Computed values

Q: What does r2SCAN+rVV10 give for Sc₅Te₄Se₄ [P1]?
A: The atomic volume is 27.1 A^3/atom.

Q: What does r²SCAN give for MgAlV₄O₈ [F4̄3m]?
A: The formation enthalpy is -2.78 eV/atom.

Task: estimate the r2SCAN+rVV10 result for K6In2NHS5 [P1] (no spin).
Answer: density ρ 2.63 g cm⁻³ and energy of cohesion 3.27 eV/atom

Task: estimate the r²SCAN result for SrMg₂Pt₂ [I4/mmm] (elements: metals).
Answer: minimum site-exchange energy of two unlike atoms 1.94 eV

Q: What does r2SCAN+rVV10 give for Ga6Te5Se [P-62m]?
A: The bulk modulus is 27 GPa.

Task: estimate the r²SCAN result for Sc₃CrC₃ [Cmcm].
Answer: E_surf for the lowest-energy termination of the most easily formed face 1.38 J m⁻² and work function of the most stable termination of the lowest-energy surface 3.18 eV

Q: What does r2SCAN, against HSE06's band edges give for interstitial Ru in Tm3AlO6 [Cmc21] (remark: 4f levels left out)?
A: The donor energy level below the bottom of the conduction band is 2.56 eV, the defect acceptor level above the valence band edge is 4.96 eV and the deepest defect level measured from the nearest band edge is 2.88 eV.

Task: estimate the r²SCAN result for Ba₂As₇Br [P2₁/m].
Answer: magnetization M 0.00 μB/atom